Simulation summary

## Tm2AlSi2 (space group Immm)
DFT-r2SCAN results
Si–Si nearest-neighbor distance: 2.38 Å
shortest Al–Si distance: 2.59 Å
shortest Tm–Si distance: 2.95 Å

## La2NiAgZn (space group P21/m)
DFT-r2SCAN results
shortest Ni–Zn distance: 2.48 Å
shortest La–Ni distance: 2.69 Å
shortest Ag–Zn distance: 2.74 Å